Co₃Cu₃Sn₂ in R-3m
functional: PET-OMat-S (machine-learned potential)
single-crystal elastic constant C11: 183.9 GPa
single-crystal elastic constant C12: 136.4 GPa
single-crystal elastic constant C13: 82.96 GPa
single-crystal elastic constant C33: 206.3 GPa
single-crystal elastic constant C44: 14.87 GPa